PBEsol gives SrCa3Se4 (Pm-3m) a static permittivity of 13.